DFT results

C on the O site in ZnO (charge +1, spin 3/2, about C3v symmetry, nucleus: Zn with 4 O at 1.96 to 1.99 Å, 3.81 Å from the atom with the most spin, mean of 6 alike) was studied in DD-PBE0 on HSE06 geometries (remark: this charge is never the stable one; the sign means little, as η is near 1), where its zinc-67 nuclear quadrupole coupling constant (NQCC) equals 3.99 MHz.